First-principles data

We ran DFT-PBE on a neutral S vacancy in Zn2SSe (P-4m2) (under -1% of biaxial strain in the (001) plane, 32-atom cell) and found that its average outward movement of the atoms coordinating the defect site is -0.071 Å and its displacement d_max of the most displaced host atom is 0.651 Å.
When a neutral Ti-site vacancy (site 1 of 2) in Ti3W3C5 (#8) (33 atoms/cell) is calculated with DFT-PBEsol, the average outward movement of the atoms coordinating the defect site is 0.003 Å and the displacement d_max of the most displaced host atom is 0.070 Å.
We ran DFT-PBE on a neutral In-site vacancy (next to 1 As and 3 P) in In3NPAs (#156) (36 atoms/cell) and found that its average outward movement of the atoms coordinating the defect site is -0.390 Å and its displacement d_max of the most displaced host atom is 0.463 Å.
When a neutral Sb-site vacancy (site 2 of 2) in In6PAs3Sb2 (#25) (24 atoms/cell) is calculated with DFT (LDA), the average outward movement of the atoms coordinating the defect site is -0.321 Å and the displacement d_max of the most displaced host atom is 0.968 Å.
We ran DFT (r2SCAN) on a neutral C vacancy (next to 5 Ta and 1 V) in Ta2VC3 (I4/mmm) (30-atom cell) and found that its average outward movement of the atoms coordinating the defect site is 0.076 Å and its displacement d_max of the most displaced host atom is 0.167 Å.
We ran PBE+D3(BJ) on neutral Te on the Se site (site 7 of 7) in W4Se7Te (#6) (24 atoms/cell) and found that its average outward movement of the atoms coordinating the defect site is 0.044 Å and its displacement d_max of the most displaced host atom is 0.070 Å.
We ran r2SCAN+D3(BJ) on a neutral S-on-Se antisite (site 2 of 3) in ZrSSe (P3m1) (36-atom cell) and found that its average outward movement of the atoms coordinating the defect site is -0.025 Å and its displacement d_max of the most displaced host atom is 0.027 Å.
When a neutral Pt-site vacancy in Ru3Pt (#221) (32 atoms/cell) is calculated with DFT-PBEsol, the average outward movement of the atoms coordinating the defect site is -0.039 Å and the displacement d_max of the most displaced host atom is 0.039 Å.
When neutral Ni on the Co site in CoNiCu (#107) (27 atoms/cell) is calculated with DFT-PBEsol, the average outward movement of the atoms coordinating the defect site is 0.006 Å and the displacement d_max of the most displaced host atom is 0.027 Å.
When a neutral Si-on-Sn antisite (site 2 of 3) in SiSn (Imm2) (30-atom cell) is calculated with DFT (r2SCAN), the average outward movement of the atoms coordinating the defect site is -0.186 Å and the displacement d_max of the most displaced host atom is 0.200 Å.
When a neutral Rh-on-Co antisite in RhCo (P-6m2) (36-atom cell) is calculated with DFT-PBE, the average outward movement of the atoms coordinating the defect site is 0.029 Å and the displacement d_max of the most displaced host atom is 0.030 Å.
When a neutral Zr-site vacancy in Zr3TiC4 (#221) (32 atoms/cell) is calculated with DFT (r2SCAN), the average outward movement of the atoms coordinating the defect site is 0.085 Å and the displacement d_max of the most displaced host atom is 0.103 Å.
When a neutral S-site vacancy (site 2 of 5) in HfSn2S5Se (#156) (36 atoms/cell) is calculated with r2SCAN+D3(BJ), the average outward movement of the atoms coordinating the defect site is 0.013 Å and the displacement d_max of the most displaced host atom is 0.676 Å.
When a neutral Nb vacancy in TiNb2Al9 (C2/m) (36-atom cell) is calculated with DFT-PBEsol, the average outward movement of the atoms coordinating the defect site is -0.024 Å and the displacement d_max of the most displaced host atom is 0.159 Å.
When neutral Te on the Se site (site 1 of 2) in WMo3Se2Te6 (#156) (36 atoms/cell) is calculated with rev-vdW-DF2, the average outward movement of the atoms coordinating the defect site is 0.085 Å and the displacement d_max of the most displaced host atom is 0.087 Å.
We ran DFT-PBE on neutral Se on the Cd site (site 1 of 3) in CdZnSSe (#8) (36 atoms/cell) and found that its average outward movement of the atoms coordinating the defect site is 0.048 Å and its displacement d_max of the most displaced host atom is 0.147 Å.
When a neutral La-site vacancy in LaZn3Si2 (#191) (36 atoms/cell) is calculated with DFT-PBEsol, the average outward movement of the atoms coordinating the defect site is 0.011 Å and the displacement d_max of the most displaced host atom is 0.322 Å.
When a neutral Si-site vacancy (next to 4 Si) in Si4Ge3Sn (#156) (32 atoms/cell) is calculated with DFT (r2SCAN), the average outward movement of the atoms coordinating the defect site is -0.570 Å and the displacement d_max of the most displaced host atom is 2.000 Å.
When a neutral Zn-site vacancy in zincblende ZnS (#216) (32 atoms/cell) is calculated with DFT (LDA), the average outward movement of the atoms coordinating the defect site is -0.116 Å and the displacement d_max of the most displaced host atom is 0.116 Å.
When a neutral Fe-site vacancy in FeGa3 (#136) (32 atoms/cell) is calculated with DFT-PBE, the average outward movement of the atoms coordinating the defect site is -0.048 Å and the displacement d_max of the most displaced host atom is 0.079 Å.
We ran DFT-PBEsol on neutral Co on the Ti site (site 2 of 3) in Ti3CoAl4 (#156) (32 atoms/cell) and found that its average outward movement of the atoms coordinating the defect site is -0.058 Å and its displacement d_max of the most displaced host atom is 0.146 Å.
We ran DFT-PBEsol on a neutral B-site vacancy in calcite-type FeBO3 (#167) (40 atoms/cell) and found that its average outward movement of the atoms coordinating the defect site is 0.250 Å and its displacement d_max of the most displaced host atom is 0.290 Å.
We ran rev-vdW-DF2 on a neutral Te-site vacancy (site 6 of 7) in Mo4SeTe7 (#156) (36 atoms/cell) (remark: doubtful) and found that its average outward movement of the atoms coordinating the defect site is 0.158 Å and its displacement d_max of the most displaced host atom is 0.240 Å.
We ran DFT-PBEsol on neutral P on the In site (next to 3 N and 1 P) in In2NP (#156) (36 atoms/cell) and found that its average outward movement of the atoms coordinating the defect site is -0.491 Å and its displacement d_max of the most displaced host atom is 0.562 Å.
When neutral Sn on the Zr site in ZrSnSe4 (#12) (36 atoms/cell) is calculated with PBE+D3(BJ), the average outward movement of the atoms coordinating the defect site is 0.028 Å and the displacement d_max of the most displaced host atom is 0.114 Å.
When a neutral Be-site vacancy in BeSe (#186) (biaxially strained by -3% in the (0001) plane, cell of 36 atoms) is calculated with DFT-PBEsol, the average outward movement of the atoms coordinating the defect site is -0.065 Å and the displacement d_max of the most displaced host atom is 0.110 Å.
When a neutral Sn vacancy in HfSnO4 (P-421m) (48-atom cell) is calculated with DFT-PBEsol, the average outward movement of the atoms coordinating the defect site is 0.170 Å and the displacement d_max of the most displaced host atom is 0.251 Å.
We ran DFT (r2SCAN) on a neutral C-site vacancy (next to 1 B) in Nb6BC3 (#5) (30 atoms/cell) and found that its average outward movement of the atoms coordinating the defect site is -0.023 Å and its displacement d_max of the most displaced host atom is 0.085 Å.
When a neutral P vacancy (site 2 of 4) in Ga3AlP4 (P3m1) (32-atom cell) is calculated with DFT-PBE, the average outward movement of the atoms coordinating the defect site is -0.091 Å and the displacement d_max of the most displaced host atom is 0.255 Å.
When a neutral Si-site vacancy (site 3 of 3) in Sn2GeSi5 (#8) (32 atoms/cell) is calculated with DFT-PBE, the average outward movement of the atoms coordinating the defect site is -0.245 Å and the displacement d_max of the most displaced host atom is 0.655 Å.
When neutral As on the Ga site (next to 3 As and 1 P) in Ga2AlP2As (#156) (24 atoms/cell) is calculated with DFT-PBE, the average outward movement of the atoms coordinating the defect site is 0.141 Å and the displacement d_max of the most displaced host atom is 0.271 Å.
We ran PBE+D3(BJ) on neutral Se on the Sn site (site 2 of 4) in Sn4S5Se3 (#156) (36 atoms/cell) and found that its average outward movement of the atoms coordinating the defect site is -0.024 Å and its displacement d_max of the most displaced host atom is 0.074 Å.